MgFe4Sn6 (I-42m) by DFT-r2SCAN → E_form 0.15 eV per atom
TaTiNb4Ge4 (P4/m) by r2SCAN+rVV10 (remark: doubtful: it includes the strain energy of another functional's geometry) → E_form -0.57 eV per atom
Bi6Se2S4Te3 (Cm) by GAM (remark: doubtful: it includes the strain energy of another functional's geometry) → E_form -0.13 eV per atom
RuFeIrSi (F-43m) by DFT-PBEsol → E_form -0.35 eV per atom
Hf3C2N (P-3m1) by DFT-r2SCAN → E_form -1.46 eV per atom
AgCu2 (I4/mmm) by SevenNet-l3i5 (machine-learned potential) → E_form 0.08 eV per atom
Hf2ZrCu5 (I4/mmm) by MACE-MPA-0 (machine-learned potential) → E_form -0.12 eV per atom
Sc2Ni3SnGe (Pm) by BEEF-vdW → E_form -0.59 eV per atom
NaLi2Sb (Fm-3m) by DFT-PBEsol → E_form -0.59 eV per atom
Sc5As4Se (I4/m) by BEEF-vdW (remark: doubtful: it includes the strain energy of another functional's geometry) → E_form -1.42 eV per atom
In3GaTeS3 (Pm) by DFT-PBEsol → E_form -0.44 eV per atom
Ti4InAg5Al6 (Fmmm) by DFT-r2SCAN → E_form -0.21 eV per atom